DFT results

We ran HSE06@PBE on Al8P3As5 (Amm2) and found that its theoretical smallest direct gap is 2.100 eV. When Cd2MgSe2Te (P3m1, no. 156) is calculated with GW (G0W0 from PBE), the theoretical smallest direct gap is 1.445 eV.